DFT results

- an O vacancy with added 2 H near the interface of amorphous Al2O3 on amorphous InGaZn4O7, 6.4 Å into the amorphous InGaZn4O7 from interface 1: r²SCAN (remark: one site in one model; a lower structure may be missing; the passivant doesn't stay bonded at the defect; includes a wider rearrangement of the stack; not checked against measurements) binding energy (positive if bound) relative to 2 free H atoms (Fermi level at the VBM of amorphous InGaZn4O7) 8.44 eV, binding energy (positive if bound) relative to 2 free H atoms (Fermi level at mid-gap of amorphous InGaZn4O7) 7.12 eV
- complex of one oxygen vacancy and 2 hydrogen atoms near the a-HfO$_2$/a-SiO$_2$ interface, depth in a-HfO$_2$ = 0.3 Å, relative to interface 1: HSE (remark: one site in one model; not checked against measurements) binding energy (positive if bound) relative to 2 free H atoms (charge +1 before and after) 4.12 eV, binding energy (positive if bound) relative to 2 free H atoms (charge 0 before and after) 5.06 eV, binding energy (positive if bound) relative to 2 free H atoms (Fermi level at the CBM of amorphous HfO2) 7.23 eV
- complex of one oxygen vacancy and 2 additional hydrogen atoms near the boundary between an amorphous Al$_2$O$_3$ film and bixbyite-phase In$_2$O$_3$(001), depth in a-Al$_2$O$_3$ = 5.2 Å, relative to interface 1: r²SCAN (remark: one site in one model; not checked against measurements) binding energy (positive if bound) relative to 2 free H atoms (charge 0 before and after) 5.53 eV
- complex of one oxygen vacancy and 2 hydrogen atoms near the a-HfO$_2$/a-InGa$_3$Zn$_2$O$_8$ interface, depth in a-InGa$_3$Zn$_2$O$_8$ = 2.5 Å, relative to interface 1: HSE (remark: one site in one model; includes a wider rearrangement of the stack; not checked against measurements) binding energy (positive if bound) relative to 2 free H atoms (Fermi level at the CBM of amorphous InGa3Zn2O8) 5.69 eV